formula, space group, case, experimental value, method, remark, result
Ba2ScCl7, P21, -, -, r2SCAN, -, mean atomic volume 28.9 Å³ per atom
orthorhombic Sc4GeTe3, #65, -, -, r2SCAN+rVV10, -, G-modulus 44 GPa; elastic modulus (E) 110 GPa
trigonal TaW2(10-10) surface, #164, -, -, r2SCAN, -, surface energy 3.62 J/m2
orthorhombic Ni3Al2Si3(013) surface, #59, no spin, -, r2SCAN, -, WF 4.73 eV
GaTaO4, I41md, -, -, HSE06, -, "electron Fermi-surface complexity factor calculated with the HSE06 hybrid functional 1.2; minimum eigenvalue of the electron effective mass tensor at the HSE06 level 0.51 m_e; HSE06 electron effective mass along the heaviest direction 1.62 m_e; minimum vertical separation between the two lowest conduction bands near the CBM (HSE06) 0.81 eV; assured n-type complexity factor calculated with the HSE06 hybrid functional 1.2; assured m*_DOS,e (HSE06) 1.08 m_e"
triclinic Ca2PbZrO6, #2, V_O (q = 0), -, r2SCAN with the RPA's correction, -, formation energy of a neutral O vacancy including the random phase approximation correction 3.14 eV
triclinic NaLiZnB2O5, #2, -, -, HSE06, -, computed bandgap energy 5.71 eV
tetragonal ordered Ba1.5Ca0.5Be2CN4, #125, -, -, HSE06, -, computed bandgap energy 3.11 eV
tetragonal Ti4TaN4, #87, H_i, -, r2SCAN, in a cell of 18 atoms, binding energy (BE) of one additional H atom 0.48 eV; effective volume of one added hydrogen atom 0.2 Å3
Mn8Sb15AsO33, Pm, -, -, r2SCAN+U, -, magnetization M 0.00 μ_B/atom
rhombohedral CaCO3, #160, -, "CaCO3 (calcite, R-3c): formation enthalpy -1206.9 kJ/mol (298 K)", r2SCAN, -, E_f -2.38 eV atom⁻¹
monoclinic La2TbAu2As4, #8, -, -, r2SCAN, -, mean atomic volume 24.9 Å³ per atom
HfZr3O8, P-42m, interstitial Li, -, "r2SCAN, against HSE06's band edges", -, donor level below the CBM 0.51 eV; acceptor energy level E_A measured from the top of the valence band 5.31 eV; deepest defect level measured from the nearest band edge 0.51 eV
KMo5SeS9, P-1, -, -, r2SCAN, -, density 3.92 g cm⁻³; energy relative to the most stable decomposition products 68 meV per atom; E_coh 4.56 eV atom⁻¹; total DOS at the Fermi energy 0.16 per eV per atom
trigonal Hf3In2B4, #164, -, -, r2SCAN, -, magnetization M 0.00 μ_B/atom
triclinic K2SnS3, #2, -, -, r2SCAN+rVV10, -, E_f -1.10 eV atom⁻¹